DFT results

BLYP run on (1 1 0)-oriented Cu2AuTi surface (space group P4/mmm), 6.7 Å slab finished: net magnetic moment μ = 0.18 μ_B/atom
LAK run on Cs12Bi3Sb (space group Pm-3m) finished: average volume per atom = 52.9 Å³ per atom
PBE+D3(BJ) run on PtSn2VS8 (space group P2), nanosheet, 1L nanosheet (remark: doubtful: the cell's symmetry or starting geometry may have kept it from a lower structure) finished: electronic density of states near the Fermi level (within about 0.2 eV) = 0.279 states/eV per atom
DFT-r2SCAN run on Ti5NbN6 (space group C2/m), (100) surface, 9.0 Å film (remark: doubtful: it includes the strain energy of another functional's geometry) finished: surface energy γ = 2.81 J/m²
PBE+D3(BJ) run on VHf2Se6 (space group C2/m) finished: average layer-to-layer distance = 5.996 angstrom
SCAN run on half-Heusler SnPtTi, Vac(Sn)^{×} center, supercell size: 24 atoms finished: theoretical largest spacing between adjacent energy levels near the Fermi level = 0.414 eV, theoretical energy gap between occupied and unoccupied states = 0.000 eV
PBE0@PBE run on (11-20)-oriented LiBC surface (space group P6_3/mmc), 8.2 Å slab finished: ionization energy = 5.21 eV
optB88-vdW run on ordered In0.5Ga0.5Se (space group P6_3mc), nanosheet, 1L nanosheet finished: effective mass of electrons = 0.16 mₑ
MACE-MPA-0 (machine-learned potential) run on (0 1 0)-oriented Al3NPAs surface (space group Imm2), 5.5 Å slab finished: surface energy γ = 0.81 J/m²
DFT-PBE run on LiTi2O4 (space group I41/amd), neutral Li-on-Ti antisite, 28-atom cell finished: electronic density of states near the Fermi level (within about 0.4 eV) = 0.161 states/eV per atom
PET-OMat-S (machine-learned potential) run on CuGaS2 (space group P3m1) finished: formation enthalpy = -0.49 eV/atom
DFT-PBE run on Pb3SnSeS3 (space group Pm-3m) finished: bulk modulus B_0 = 51 GPa
DFT-PBEsol run on corundum-type In2O3 (space group R-3c), (0001) surface, 12.3 Å film finished: ionization energy = 6.66 eV [experiment: In2O3 (Ia-3): ionisation energy 8.15 eV]
PET-MAD-S 1.6 (machine-learned potential) run on Ca2PI (space group R-3m) finished: formation enthalpy = -1.70 eV/atom
PBE+D3(BJ) run on WTaS3Se (space group P3m1), vanadium incorporated on the Ta sublattice, on 1 of 4 sublattice sites finished: electronic density of states near the Fermi level (within about 0.4 eV) = 0.316 states/eV per atom, spin polarization around the Fermi energy = -3.91 %, total spin moment m_s of the cell = 1.839 Bohr magnetons, largest single-site spin moment (m_max) = 0.928 Bohr magnetons
PBE0@PBE run on (11-20)-oriented Mg3P2 surface (space group P-3m1), 6.2 Å slab finished: electron affinity (EA) = 3.40 eV